At the PET-OMAD-S (machine-learned potential) level, ordered NaMg0.5Zn0.5As in P-4m2 (remark: without LO-TO splitting) shows a highest Γ-point phonon frequency of 303 cm-1.